1. YCd2SbO6 (space group No. 146): GGA-PBEsol bulk modulus 155 GPa
2. RbAlGeBr6 (space group P312): PET-OMat-S (machine-learned potential) volume 36.4 Å³/atom
3. Ti3IrGa5 (space group P-62m), on the lattice of Zr3IrGa5: PBEsol+DMFT largest lasting moment of a d shell in the paramagnet 0.226 μB, largest instantaneous moment of a d shell 1.636 μB, mass enhancement of the quasiparticles 1.233
4. MoNb5N6 (space group No. 189): PET-OMat-S (machine-learned potential) shear modulus (Hill average) 177.5 GPa, Young's modulus (Hill average) 451.3 GPa, elastic constant C11 543.3 GPa, elastic constant C12 232.0 GPa, elastic constant C13 201.3 GPa, elastic constant C33 604.9 GPa